Simulation summary

At the LDA level, the neutral Zr_Ba defect in Ba2O6SnZr (Fm-3m) (40-atom cell) (remark: doubtful: the moment doesn't fit the electron count, so bands are partly filled on this k-mesh) shows a net spin magnetisation per cell of 1.201 Bohr magnetons and a maximum local spin moment of 0.665 Bohr magnetons. At the GGA-PBEsol level, the Fe_Ru defect in full-Heusler AlRu2Ti (1 in 16) shows a net spin magnetisation per cell of 2.518 Bohr magnetons and a maximum local spin moment of 1.699 Bohr magnetons. At the GGA-PBEsol level, the neutral V_Cr defect in a sheet of CrGeTe3 (30-atom cell) (remark: doubtful: the moment doesn't fit the electron count, so bands are partly filled on this k-mesh) shows a net spin magnetisation per cell of 13 Bohr magnetons and a maximum local spin moment of 2.960 Bohr magnetons. At the GGA-PBEsol level, a neutral O vacancy in MnRh2O4 (Fd-3m) (28-atom cell) shows a net spin magnetisation per cell of 0.000 Bohr magnetons and a maximum local spin moment of 4.284 Bohr magnetons.